{"formula": "SiP₂O₇", "sg": "P6₃/m", "case": "+1% biaxial strain parallel to (0001)", "xc": "PBEsol", "total energy per atom referenced to zero strain [meV atom⁻¹]": 0.663, "⟨σ∥⟩ (tension positive) [GPa]": 1.406}
{"formula": "LaY₃Co₂In₂", "sg": "Cm", "case": "+1% biaxial strain parallel to (001)", "xc": "PET-OMat-S (machine-learned potential)", "total energy per atom referenced to zero strain [meV atom⁻¹]": 1.511, "⟨σ∥⟩ (tension positive) [GPa]": 0.945}
{"formula": "Ag₂SiO₃", "sg": "P2₁2₁2₁", "case": "(001)-plane biaxial strain: +1.5%, cell clamped out of plane", "xc": "SevenNet-l3i5 (machine-learned potential)", "total energy per atom referenced to zero strain [meV atom⁻¹]": 3.246, "⟨σ∥⟩ (tension positive) [GPa]": 2.320}
{"formula": "GeSi₅", "sg": "C222", "case": "+3% biaxial strain parallel to (001)", "xc": "GFN1-xTB (tight binding)", "total energy per atom referenced to zero strain [meV atom⁻¹]": 14.94, "⟨σ∥⟩ (tension positive) [GPa]": 3.415}
{"formula": "LaB₄C₄", "sg": "P-6m2", "case": "+2.4% biaxial strain parallel to (0001)", "xc": "PET-MAD-S 1.6 (machine-learned potential)", "total energy per atom referenced to zero strain [meV atom⁻¹]": 21.03, "⟨σ∥⟩ (tension positive) [GPa]": 10.42}
{"formula": "Rb₂K₂AuBr₂Cl", "sg": "P2/m", "case": "+3.6% biaxial strain parallel to (001)", "xc": "BEEF-vdW", "total energy per atom referenced to zero strain [meV atom⁻¹]": 5.408, "⟨σ∥⟩ (tension positive) [GPa]": 0.597}
{"formula": "In3Ga3PAs5", "sg": "R3", "case": "-1% uniaxial strain along [0001]", "xc": "vdW-DF2", "total energy per atom referenced to zero strain [meV atom⁻¹]": 0.852, "applied uniaxial stress (σ > 0 for tension) [GPa]": -0.920}
{"formula": "SrO₂", "sg": "I4/mmm", "case": "uniaxially strained by -1% along [100]", "xc": "r2SCAN", "total energy per atom referenced to zero strain [meV atom⁻¹]": 0.625, "applied uniaxial stress (σ > 0 for tension) [GPa]": -1.462}
{"formula": "Ga₄AlSb₅", "sg": "Cm", "case": "-0.8% biaxial strain parallel to (11-20)", "xc": "LDA", "total energy per atom referenced to zero strain [meV atom⁻¹]": 1.330, "⟨σ∥⟩ (tension positive) [GPa]": -0.967}
{"formula": "Ag4Co", "sg": "Ibam", "case": "+0.75% uniaxial strain along [100]", "xc": "EAM (force field)", "total energy per atom referenced to zero strain [meV atom⁻¹]": 0.159, "applied uniaxial stress (σ > 0 for tension) [GPa]": 0.407}
{"formula": "wurtzite BeO", "sg": "P6₃mc", "case": "shear strain of +3.6% between the [11-20] and [1-100] directions", "xc": "Tersoff (force field)", "total energy per atom referenced to zero strain [meV atom⁻¹]": 5.461, "τ_shear [GPa]": 6.543}
{"formula": "ScAuAl", "sg": "P-62c", "case": "-1.6% biaxial strain parallel to (10-10)", "xc": "PBEsol", "remark": "doubtful: the k-mesh, or the interpolation on it, may be too coarse", "total energy per atom referenced to zero strain [meV atom⁻¹]": 5.651}